Simulation summary

At the r²SCAN+U level, LaK<sub>2</sub>Sb<sub>3</sub>O<sub>10</sub> (space group P23) shows a total magnetic moment per atom of 0.00 μ_B/atom.
According to DFT-r2SCAN, interstitial C in LaPt4 (space group P6/mmm) has a binding energy of an extra carbon atom to the host lattice of -0.67 eV, a volume change on inserting one C atom of 8.1 Å^3 and a change in total cell magnetisation on addition of one carbon atom of 0.00 μ_B.
According to r²SCAN, from the Fermi surface, IrRu<sub>2</sub>V (space group Cmcm) has a mean plasma energy ħω_p of 4.72 eV.
At the derived from a search for surface states (r²SCAN+rVV10) level, Be<sub>2</sub>ZnCdTe<sub>4</sub> (space group I-4) shows a bulk bandgap retention at the surface with a semilocal functional of 96 %.